First-principles data

Within PET-OMat-S (machine-learned potential), ordered PbS$_{0.25}$Se$_{0.5}$Te$_{0.25}$ (P2/m) (+0.8% equibiaxial strain in (001)) is found to have a lowest optical phonon at the zone centre (negative if imaginary) of -50.50 cm⁻¹. HfIrCuAl (Imm2) was studied in N12, where its theoretical band gap equals 0.0 eV. Hf$_{2}$PdH$_{2}$ (I4/mmm) was studied in OFR2, where its formation energy equals -0.6 eV/atom. Ta2AuSi (P4/mmm) was studied in OFR2, where its density of states within about 0.2 eV of the Fermi level equals 0.504 states/eV per atom and its mean Fermi velocity equals 4.551 10⁵ m/s. InScO2 (R-3m) was studied in DFT (LDA), where its density of states within about 0.2 eV of the Fermi level equals 0.267 states/eV per atom, its mean Fermi velocity equals 3.982 10⁵ m/s, its shear modulus (Hill average) equals 46.22 GPa, its Young's modulus (Hill average) equals 124.1 GPa, its elastic constant C11 equals 178.7 GPa and its elastic constant C12 equals 76.87 GPa. PtAg2Cu (Cmmm) was studied in PET-OMat-S (machine-learned potential), where its shear modulus (Hill average) equals 38.77 GPa, its Young's modulus (Hill average) equals 106.1 GPa, its Poisson's ratio (Hill average) equals 0.368, its longitudinal speed of sound in a polycrystal equals 3.860 km/s, its transverse speed of sound in a polycrystal equals 1.762 km/s and its elastic Debye temperature equals 235.8 K. Within DFT-PBEsol, TaMoW$_{2}$ (P2/m) is found to have a lowest optical phonon at the zone centre (negative if imaginary) of 145.8 cm⁻¹, an electron-phonon coupling constant λ of 0.188 and an electrons' mean free path at 300 K of 24.62 nm. In experiments on MgV2O6 (C2/m), the formation enthalpy is -526.19 kcal/mol (298 K). MgV2O6 (C2/m) was studied in DFT (r2SCAN), where its formation energy equals -2.7 eV/atom. Within rev-vdW-DF2, CdZn2SSe2 (Cm) (+3% uniaxial strain along [100]) is found to have a volume of 24 Å³/atom. MgZn$_{5}$S$_{2}$Se$_{2}$Te$_{2}$ (P1) was studied in PET-MAD-S 1.6 (machine-learned potential), where its transverse speed of sound in a polycrystal equals 2.343 km/s and its elastic Debye temperature equals 270.1 K. Within rVV10, Sb2Se2BrCl (Cm) is found to have a bulk modulus of 27 GPa. RhPt (P4/mmm) was studied in DFT (r2SCAN), where its resistivity from phonons at 300 K (in the basal plane) equals 7.535 μΩ cm, its resistivity from phonons at 300 K (along c) equals 6.954 μΩ cm, its electron-phonon coupling constant λ equals 0.516 and its electrons' mean free path at 300 K equals 5.371 nm.